Compound, Space group, Method, Result
AuCu3-type ThSn₃, -, DFT (r2SCAN), bulk modulus 74 GPa
Li3Lu3Te2O12, P1, hybrid DFT (HSE06), net magnetic moment 0.0 μB per atom
NaYTe2, R-3m, DFT (PBE), theoretical least direct gap 2.12 eV
Li-Cd-Pb compound Li₂CdPb, R3̄m, DFT (r2SCAN), density 6.97 g/cm³; cohesive energy 2.04 eV/atom; states at Fermi level 0.28 per eV per atom